First-principles data

According to LDA, NiPdV [No. 187] has a density of states within about 0.2 eV of the Fermi level of 0.829 states/eV per atom and a mean Fermi velocity of 3.638 10⁵ m/s. According to LDA, PtCoNbSi₂ [No. 119] has a density of states within about 0.2 eV of the Fermi level of 0.792 states/eV per atom. At the HSE06 level, Al4GeO8 [C2/m] (+2% uniaxial strain along [100], other dimensions held) shows a calculated smallest direct gap of 5.867 eV. At the PET-MAD-S 1.6+D3(BJ) (machine-learned potential) level, 2H-SnS2 [P-3m1] (-1.5% biaxial strain in the (0001) plane) shows a volume of 22.4 Å³ per atom. At the SOGGA level, SrAgI5Br [P1] shows a formation energy of -0.88 eV per atom. At the SevenNet-l3i5 (machine-learned potential) level, La₂OSeF₂ [No. 166] shows a shear modulus (Hill average) of 40.46 GPa, a Young's modulus (Hill average) of 105.4 GPa, an elastic constant C11 of 153.2 GPa, an elastic constant C12 of 73.16 GPa, an elastic constant C13 of 51.83 GPa and an elastic constant C33 of 141.2 GPa. At the r2SCAN level, NbBaO₃ [No. 65] (lattice fixed to that of SrNbO₃) shows a density of states within about 0.4 eV of the Fermi level of 0.235 states/eV per atom. According to PET-MAD-S 1.6 (machine-learned potential), Ga₃In₃Sc₂N₈ [No. 156] has a bulk modulus of 153 GPa. According to PET-OMat-S (machine-learned potential), TiCrRu5Ir [Amm2] (remark: without LO-TO splitting) has a highest zone-center phonon frequency of 226 cm⁻¹. In the lab, unstrained ZrS (tetragonal, P4/nmm) shows a = 3.55, c = 6.31 Å. At the r2SCAN level, ZrS [No. 129] (+0.8% isotropic strain within the (110) plane) shows a lattice constant a of 3.610 Å, a lattice constant c of 5.599 Å, a density of 5.610 g/cm³, a mean distance to the nearest neighbour of 2.618 Å, a shortest distance from Zr to its first shell of neighbours of 2.618 Å and a longest distance from Zr to its first shell of neighbours of 2.904 Å. At the HISS level, ZnMgBa₄ [No. 123] shows a calculated band gap of 0.00 eV. At the PBEsol level, Zr₂HfTi [No. 123] shows a bulk modulus of 102 GPa. At the PET-OMAD-S (machine-learned potential) level, V₂TiTa₃C₆ [No. 156] shows a volume of 10.0 Å³ per atom. According to r²SCAN+D3(BJ)-ATM, Cu₂Sc₂Ba₃O₅S₂ [No. 139] (under uniaxial strain of -0.75% in the [001] direction) has a static dielectric constant of 20.9. At the PBEsol level, Cd4STe3 [I-42m] shows an elastic Debye temperature of 170.8 K. According to optB88-vdW, Al₂Se₅ [No. 12] (under uniaxial strain of -2% in the [010] direction) has an energy relative to the unstrained cell of 2.829 meV/atom and a uniaxial stress, positive in tension of -1.754 GPa. At the TM level, Ni₇Co [No. 225] shows a formation energy of 0.00 eV per atom. According to r2SCAN, GaAuMg₂S₄ [No. 121] has a mean electron effective mass of 0.22 electron masses. At the r2SCAN level, In₃TiN₄ [No. 6] shows a density of states within about 0.2 eV of the Fermi level of 0.432 states/eV per atom. At the HSE06 level, Zr2InN [P63/mmc] (-1.5% biaxial strain in the (0001) plane) shows a lowest optical phonon at the zone centre (negative if imaginary) of 66.38 cm⁻¹. At the r²SCAN+D3(BJ)-ATM level, YOI [R-3m] shows a formation energy of -3.08 eV per atom. At the GLLB-SC level, Ba4AsSe2I [P2/m] (remark: doubtful) shows a mean electron effective mass of 0.43 electron masses. According to r2SCAN, Ag₂Au₃Sr [No. 191] has a lattice constant a of 5.671 Å, a lattice constant c of 4.596 Å, a density of 11.60 g/cm³ and a mean distance to the nearest neighbour of 2.897 Å. At the OFR2 level, Li₄KNBr₂ [No. 166] (remark: doubtful: it includes the strain energy of another functional's geometry) shows a formation energy of -1.09 eV per atom. According to rMS-RPBEl, δ-Ni₃Ta has a density of states within about 0.2 eV of the Fermi level of 0.610 states/eV per atom. At the PBEsol level, MgCa₂NSb [No. 123] (remark: without LO-TO splitting) shows a highest zone-center phonon frequency of 448 cm⁻¹. According to HSE06, BiIn₃ZnTe₄ [No. 1] has a lowest optical phonon at the zone centre (negative if imaginary) of 45.66 cm⁻¹. At the PBEsol level, NiV₂ [No. 12] shows a density of states within about 0.4 eV of the Fermi level of 1.033 states/eV per atom and a highest zone-centre vibration of the computed cell of 324.0 cm⁻¹. At the SevenNet-0 (machine-learned potential) level, ReB [No. 62] (remark: without LO-TO splitting) shows a highest zone-center phonon frequency of 588 cm⁻¹. At the ωB97X level, ScHg₂CuSe₄ [No. 82] shows a volume of 27.2 Å³ per atom. According to r2SCAN, AlCuScLi [No. 216] (lattice fixed to that of LiScAuAl) (remark: without LO-TO splitting) has a highest zone-center phonon frequency of 385 cm⁻¹. At the PBEsol level, Ga₂MgSe₂Te₂ [No. 1] shows a transverse speed of sound in a polycrystal of 1.851 km/s and an elastic Debye temperature of 201.5 K.